Simulation summary

Crystal  Symmetry  System  Method  Result
Ta₃FePd  Cmme  -  hybrid DFT (HSE06)  density of states N(E) averaged over approximately EF ± 0.4 eV 0.641 states/eV per atom; spin polarisation in the vicinity of the Fermi level -12.82 %; highest spin magnetic moment among all atomic sites 2.982 Bohr magnetons
UPt2In  I4/mmm  +3% biaxial strain in the (001) plane, other dimensions held  HISS  density of states N(E) averaged over approximately EF ± 0.4 eV 0.459 states/eV per atom; highest spin magnetic moment among all atomic sites 1.956 Bohr magnetons